compound & system & theory & remark & result \\
\hline
an O vacancy near the interface of Al2SiO5 on GaN(0001) & 3.3 Å into the amorphous Al2SiO5 from interface 2, the N face, (000-1), of GaN against Al2SiO5, at a site bonded to 1 Al + 1 Si, Fermi level at the VBM of GaN, against O2 molecules & HSE & one site in one model; a nearby site is lower; a lower state of another sort isn't counted; not checked against measurements & formation energy for a defect charge of +1 3.94 eV \\
cleavage of bromine from surface-bound MoOBr$_{4}$, with MoOBr$_{3}$ and Br both staying adsorbed, on Mo$_{5}$Si$_{3}$(110) terminated by silicon & - & rev-vdW-DF2 & - & molybdenum-bromine distance in the activated complex (bond being broken) 3.16 Å; magnitude of the TS imaginary frequency with the slab atoms held fixed 61 cm^-1; q$_{Bader}$(ads) at the TS -1.97 e; ZPVE correction to the forward barrier height -0.01 eV \\
MoSi$_{2}$ & step running along the [1-10] direction on the (110) facet, (3 3 -2) vicinal of the C11b structure (terraces 11.7 Å), one-layer unreconstructed step edge, terminated as favoured by PBEsol at midpoint chemical potentials, lowest-CN atom Si with 5 neighbours, 1 Si in excess per period compared with bulk and terraces & RPBE on rescaled PBEsol geometries & the same calculation in r2SCAN+rVV10 missed its lab check & formation energy per step period at the center of the chemical potential range bounded by the pure elements 177 meV; formation energy per unit length of step edge (chemical potentials centered between the pure-element bounds) 38.7 meV/Å; step formation energy per period in the Mo-rich limit (μ_Mo of pure Mo) 526 meV; step formation energy per period in the Si-rich limit (μ_Si of pure Si) -173 meV \\
Mg-Zr co-doped h-BN-like AlN (8.33% Mg, 8.33% Zr of cation sites), constrained to be planar & pinned to the wurtzite polymorph's (0001) surface mesh, biaxial in-plane strain of -2%, cation disorder from a single Al$_{40}$Mg$_{4}$Zr$_{4}$N$_{48}$ SQS & HSE06 on r2SCAN+rVV10 geometries & not checked against measurements & valence band maximum relative to that of the wurtzite film, aligned at the anions 1.30 eV; conduction-band minimum (CBM) position vs. that of the WZ film, with energies lined up at the anions 0.33 eV \\
β-Si$_{3}$N$_{4}$(0001) functionalized with NH$_{2}$ at 6.0/nm² and NH at 6.0/nm² & band of the rock of NH2 bonded to Si (mixed with the wag of NH2 bonded to Hf and Si; the higher in wavenumber of 2 such; 2 modes per cell) at the reacting site after the step N-H* + HfBr4 → N-HfBr3* + HBr, in-plane cell area of 1.5 nm² & GGA-PBEsol & not checked against measurements; the product may have lower forms; rough, from few k-points & in-plane infrared intensity I$_{x}$ + I$_{y}$ per cell 200 km/mol \\
bare Ru(0001) & N atom (bonded to 2 C and Mo) of intact adsorbed Mo(NtBu)2(NMe2)2, coverage 0.63 per nm² & PBEsol ΔSCF on r2SCAN+rVV10 geometries & its lab check passed, but had no case like this; partly dissociated, with a bond stretched by over 18% & BE(N 1s) relative to the Fermi edge with single-line experimental calibration 397.95 eV \\
the reaction SiH2I2* → SiH2I* + I* on Si-terminated tetragonal WSi2(112) precovered with 9.6 CO per nm² & 1.24 nm² cell & harmonic transition-state theory on RPBE//rev-vdW-DF2 & the layer has a lower arrangement that the search missed; the barrier may be too high, as the path starts above the reactants' lowest state; the surface itself rearranges; counts from the reactant's rearranged layer; the top may be too high, as its layer is in a higher form than the reactant's; the search may have missed a lower arrangement of the layer; may include a further rebuilding of the surface; the layer is metastable; only an estimate, as no saddle converged & log10 of the reactive uptake coefficient at 300 °C, excluding site blocking by the layer -20.6 \\
amorphous indium gallium oxide with an atomic In:Ga ratio of 2:1 & O atom (neighbours Ga at 1.82 Å (which has 5 O), Ga at 1.91 Å (6 O), In at 2.15 Å (6 O)), pristine, quenched model 3, 1 eV broadening, energies calibrated against the measured ZnO peak & LAK with a full core hole on r2SCAN geometries & such values missed their lab check; a learned potential made the glass & photon energy at which the O K-edge absorption cross section first reaches 0.25 Mb 532.11 eV; E$_{centroid}$ (O K-edge XAS, 528–548 eV) 539.09 eV; X-ray absorption peak energy E$_{p}$ (O K edge, 1st of 2 peaks) 534.9 eV; O K-edge XAS peak position (peak 2 of 2) 539.6 eV \\
amorphous indium zinc oxide with an atomic In:Zn ratio of 2:1 & O atom (neighbours Zn at 1.98 Å (which has 3 O), Zn at 2.09 Å (5 O), In at 2.20 Å (6 O), In at 2.23 Å (5 O); 2.45 Å from the defect) at an O vacancy (charge 0; the missing O was bonded to 3 In and 1 Zn; nearest metals In at 1.7 Å, Zn at 1.8 Å, In at 2.2 Å, In at 3.0 Å and In at 3.3 Å), spectrum broadened by 1 eV, photon energies calibrated using the experimental ZnO peak & LAK with a full core hole on r2SCAN geometries & such values missed their lab check; a learned potential made the glass; it may ionize in a larger cell & photon energy at which the O K-edge absorption cross section first reaches 0.25 Mb 530.84 eV; E$_{centroid}$ (O K-edge XAS, 528–548 eV) 538.24 eV; X-ray absorption peak energy E$_{p}$ (O K edge, 1st of 3 peaks) 532.8 eV; O K-edge XAS peak position (peak 2 of 3) 534.5 eV; energy of the 3rd of 3 absorption maxima at the oxygen K edge 537.6 eV \\
oxygen vacancy (V_O) in the vicinity of the β-Ga$_{2}$O$_{3}$(-201)/amorphous Al$_{2}$O$_{3}$ interface & site with 4 Ga nearest neighbours, 6.0 Å into β-Ga$_{2}$O$_{3}$ from interface 1 & TASK & one site in one model; a metastable level in HSE06; the same calculation in HSE06 missed its lab check & (+2/+1) CTL referenced to the VBM of β-Ga$_{2}$O$_{3}$ 2.77 eV; (+1/0) CTL referenced to the VBM of β-Ga$_{2}$O$_{3}$ 2.16 eV \\
a-In–Ga–Zn–O with cation ratio In:Ga:Zn = 5:1:3 & Ga atom (neighbours O at 1.82, 1.85, 1.85 and 2.00 Å; nearest metal Zn at 2.83 Å; 1.77 Å from the defect) at an O vacancy (charge +2; the missing O was bonded to 1 In, 1 Ga and 1 Zn; nearest metals Ga at 1.8 Å, Zn at 2.1 Å, In at 2.4 Å, Zn at 3.3 Å and In at 3.4 Å) & r²SCAN & not checked against measurements; a learned potential made the glass; without the cell's charged background, about 0.2 eV higher per unit of positive charge; with the core hole its sign may differ & initial-state Ga 1s core-level shift (CLS) from the mean Ga binding energy in the defect-free film 0.42 eV; Ga 1s binding energy shift in the initial-state approximation, relative to the same atom without the defect 0.84 eV \\
pre-reaction complex of the gas-phase protonolysis NiCl$_{2}$ + CH$_{3}$CH(CH$_{3}$)OH → Ni(CH$_{3}$CH(CH$_{3}$)O)Cl + HCl & S = 1 & ωB97M-V//ωB97X-D3(BJ) & not checked against measurements & relative enthalpy at 298 K (vs. separated reactants) -103.6 kJ mol⁻¹ \\